Calculated properties

1. VB2 (10-12)/CdTe (110): r2SCAN+rVV10 (remark: this method failed a lab check: work of separation) work of interfacial separation 1.50 J/m2
2. AuZn (110)/Li2CN2 (213): r2SCAN+rVV10 (remark: this method failed a lab check: work of separation) work of interfacial separation 0.555 J/m2